r2SCAN+D3(BJ)-ATM gives MgHfSiO₅ (Cc) (at 12 gigapascals) a volume of 11.1 A^3/atom.